DFT results

GeSb2Se4 (R-3m), -2.25% uniaxial strain along [0001] | r2SCAN+rVV10 (remark: without LO-TO splitting) | highest zone-center phonon frequency: 209 cm-1
LiCuSc2Se4 (I-42m), +1.8% shear strain between [100] and [001] | PBEsol (remark: without LO-TO splitting) | highest zone-center phonon frequency: 324 cm-1
Cs6OPo2 (P-3m1) | r2SCAN (remark: without LO-TO splitting) | highest zone-center phonon frequency: 212 cm-1
In4N2PAs (I-42m) | HISS (remark: without LO-TO splitting) | highest zone-center phonon frequency: 503 cm-1
CdSc2O (R3m) | MACE-MPA-0 (machine-learned potential) (remark: without LO-TO splitting) | highest zone-center phonon frequency: 355 cm-1
MgIn2Se2Te2 (P1) | r2SCAN (remark: without LO-TO splitting) | highest zone-center phonon frequency: 279 cm-1
Mg2CdZn3Te6 (P3m1), +2.4% biaxial strain in the (0001) plane | r2SCAN (remark: without LO-TO splitting) | highest zone-center phonon frequency: 279 cm-1
L12 TiPd3, -2% biaxial strain in the (001) plane | MEAM (force field) (remark: without LO-TO splitting) | highest zone-center phonon frequency: 269 cm-1
SrCuSeF (P4/nmm) | PBEsol (remark: without LO-TO splitting) | highest zone-center phonon frequency: 302 cm-1
CdHgZn3Se5 (Imm2) | r2SCAN (remark: without LO-TO splitting) | highest zone-center phonon frequency: 227 cm-1
Rh3Zn2Sb (P-3m1), +1% uniaxial strain along [11-20] | PBEsol (remark: without LO-TO splitting) | highest zone-center phonon frequency: 207 cm-1
L21 ScNi2In | PBEsol (remark: without LO-TO splitting) | highest zone-center phonon frequency: 247 cm-1
rutile NbO2 (P42/mnm), on the lattice of MoO2 | MACE-MPA-0 (machine-learned potential) (remark: without LO-TO splitting) | highest zone-center phonon frequency: 528 cm-1
K2AuAs (Cmcm) | r2SCAN (remark: without LO-TO splitting) | highest zone-center phonon frequency: 211 cm-1
CdZnGe (Cmcm) | AM05 (remark: doubtful: the cell's symmetry or starting geometry may have kept it from a lower structure; without LO-TO splitting) | highest zone-center phonon frequency: 228 cm-1
MoPt2-type VNi2, +1.6% biaxial strain in the (010) plane, other dimensions held | MACE-MPA-0 (machine-learned potential) (remark: without LO-TO splitting) | highest zone-center phonon frequency: 212 cm-1
YMn2In (R3m) | r2SCAN (remark: doubtful: it relaxed to a cell whose proportions differ from the given one's by over 8%; without LO-TO splitting) | highest zone-center phonon frequency: 226 cm-1
CsZnTlH4 (I4mm) | PET-MAD-S 1.6 (machine-learned potential) (remark: without LO-TO splitting) | highest zone-center phonon frequency: 1496 cm-1
Sr2CaInN (P4/mmm) | HSE06 (remark: without LO-TO splitting) | highest zone-center phonon frequency: 274 cm-1
TiCuAl2 (I-4m2) | PBEsol (remark: without LO-TO splitting) | highest zone-center phonon frequency: 358 cm-1
Au3TaSe2Te2 (Cmm2) | PET-OMAD-S (machine-learned potential) (remark: without LO-TO splitting) | highest zone-center phonon frequency: 244 cm-1
In3Ga3P4Sb2 (P3m1) | r2SCAN (remark: without LO-TO splitting) | highest zone-center phonon frequency: 361 cm-1
Na2CrOCl5 (Cm) | PET-OMat-S (machine-learned potential) (remark: without LO-TO splitting) | highest zone-center phonon frequency: 833 cm-1
Al3NAs2 (P3m1) | PET-OMat-S (machine-learned potential) (remark: without LO-TO splitting) | highest zone-center phonon frequency: 657 cm-1